DFT results

| compound | space group | functional | remark | mean atomic volume [Å³ per atom] |
|---|---|---|---|---|
| Hf₃Pb | Cmcm, No. 63 | BEEF-vdW | doubtful | 23 |